Calculated properties

| formula | space group | functional | remark | result |
|---|---|---|---|---|
| NaScTe2 (sodium scandium telluride) | Pnma, no. 62 | r2SCAN meta-GGA | - | net spin moment 0.0 μ_B/atom |
| HfIr2 | Pnma | r2SCAN meta-GGA | - | D_calc 19.45 g cm⁻³; energy relative to competing phases 64 meV atom⁻¹; cohesive energy per atom 7.72 eV per atom; electronic density of states at the Fermi level N(EF) 0.56 per eV per atom |
| HgMnV2O6 | I4/mmm | r²SCAN+U | - | maximum atomic magnetic moment μ_max 3.96 μB; spontaneous magnetization 0.00 T; energy by which FM order is favored over the best competing order -5 meV per magnetic atom |
| RaBaMn4P4 (radium barium manganese phosphide) | P4/mmm, no. 123 | r2SCAN meta-GGA | - | D_calc 5.39 g cm⁻³; energy relative to competing phases 0 meV atom⁻¹; cohesive energy per atom 4.02 eV per atom |
| CuMnF6 | P-1 | GGA-PBE | - | D_calc 3.85 g cm⁻³; energy relative to competing phases -42 meV atom⁻¹; cohesive energy per atom 3.82 eV per atom |
| YGe2 (yttrium germanide) | Cmcm, no. 63 | r2SCAN meta-GGA | - | bulk modulus B 79 GPa |
| CrFeB3 (chromium iron boride) | Cmcm, no. 63 | r2SCAN meta-GGA | - | calculated energy band gap 0.0 eV |
| CsCl-type MgTm | - | GGA-PBE | 4f moments left out | net spin moment 0.0 μ_B/atom |